Computed values

Task: estimate the r²SCAN result for tetragonal MgPr2Ge2 in P4/mbm (remark: metallic, and in good metals electrons carry most of the heat).
Answer: bulk-to-shear modulus ratio 1.38, speed of longitudinal sound waves 4.76 km s⁻¹, vt 2.89 km s⁻¹, mean sound velocity vm 3.19 km s⁻¹, θ_Debye 325 K and glass limit of κ_lat 0.68 W/(m K)

Task: estimate the r²SCAN result for orthorhombic RbSbSO4F2 in Pna21.
Answer: bulk-to-shear modulus ratio 2.74, speed of longitudinal sound waves 3.27 km s⁻¹, vt 1.62 km s⁻¹, mean sound velocity vm 1.82 km s⁻¹, θ_Debye 214 K and glass limit of κ_lat 0.57 W/(m K)

Q: What does r²SCAN give for rhombohedral NiY8Se4S3 in R-3m (remark: metallic, and in good metals electrons carry most of the heat)?
A: The bulk-to-shear modulus ratio is 1.64, the speed of longitudinal sound waves is 5.17 km s⁻¹, the vt is 3.00 km s⁻¹, the mean sound velocity vm is 3.33 km s⁻¹, the θ_Debye is 349 K and the glass limit of κ_lat is 0.77 W/(m K).

Q: What does r²SCAN give for tetragonal Sn4RhNi3Ca2 in P-4m2 (remark: metallic, and in good metals electrons carry most of the heat)?
A: The bulk-to-shear modulus ratio is 3.12, the speed of longitudinal sound waves is 4.32 km s⁻¹, the vt is 2.05 km s⁻¹, the mean sound velocity vm is 2.30 km s⁻¹, the θ_Debye is 253 K and the glass limit of κ_lat is 0.64 W/(m K).

Task: estimate the r²SCAN result for monoclinic SnPd6Sr2 in C2/m (remark: metallic, and in good metals electrons carry most of the heat).
Answer: bulk-to-shear modulus ratio 2.97, speed of longitudinal sound waves 4.05 km s⁻¹, vt 1.95 km s⁻¹, mean sound velocity vm 2.19 km s⁻¹, θ_Debye 240 K and glass limit of κ_lat 0.60 W/(m K)

Q: What does r²SCAN give for tetragonal Pt2Ti2La in I4/mmm (remark: metallic, and in good metals electrons carry most of the heat)?
A: The bulk-to-shear modulus ratio is 3.25, the speed of longitudinal sound waves is 4.24 km s⁻¹, the vt is 1.98 km s⁻¹, the mean sound velocity vm is 2.23 km s⁻¹, the θ_Debye is 242 K and the glass limit of κ_lat is 0.60 W/(m K).

Task: estimate the r²SCAN result for tetragonal Ga3Ni4Ti in P4/mmm (remark: metallic, and in good metals electrons carry most of the heat).
Answer: bulk-to-shear modulus ratio 2.87, speed of longitudinal sound waves 5.60 km s⁻¹, vt 2.73 km s⁻¹, mean sound velocity vm 3.07 km s⁻¹, θ_Debye 397 K and glass limit of κ_lat 1.2 W/(m K)

Task: estimate the r²SCAN result for C15 Mn2Dy (remark: metallic, and in good metals electrons carry most of the heat).
Answer: bulk-to-shear modulus ratio 1.25, speed of longitudinal sound waves 3.92 km s⁻¹, vt 2.44 km s⁻¹, mean sound velocity vm 2.69 km s⁻¹, θ_Debye 296 K and glass limit of κ_lat 0.67 W/(m K)

Task: estimate the r²SCAN result for Ca3CuAu in C2/m (remark: metallic, and in good metals electrons carry most of the heat).
Answer: bulk-to-shear modulus ratio 2.82, speed of longitudinal sound waves 3.31 km s⁻¹, vt 1.62 km s⁻¹, mean sound velocity vm 1.82 km s⁻¹, θ_Debye 180 K and glass limit of κ_lat 0.40 W/(m K)

Q: What does r²SCAN give for HfMoAl6 in P4/mmm (remark: metallic, and in good metals electrons carry most of the heat)?
A: The bulk-to-shear modulus ratio is 1.34, the speed of longitudinal sound waves is 6.77 km s⁻¹, the vt is 4.14 km s⁻¹, the mean sound velocity vm is 4.57 km s⁻¹, the θ_Debye is 542 K and the glass limit of κ_lat is 1.3 W/(m K).

Q: What does r²SCAN give for cubic AlZnPdZr in F-43m (remark: metallic, and in good metals electrons carry most of the heat)?
A: The bulk-to-shear modulus ratio is 3.93, the speed of longitudinal sound waves is 5.04 km s⁻¹, the vt is 2.20 km s⁻¹, the mean sound velocity vm is 2.48 km s⁻¹, the θ_Debye is 291 K and the glass limit of κ_lat is 0.81 W/(m K).

Q: What does r2SCAN+U give for triclinic CoAg2SrF8 in P1?
A: The bulk-to-shear modulus ratio is 3.35, the speed of longitudinal sound waves is 4.09 km s⁻¹, the vt is 1.89 km s⁻¹, the mean sound velocity vm is 2.13 km s⁻¹, the θ_Debye is 264 K and the glass limit of κ_lat is 0.76 W/(m K).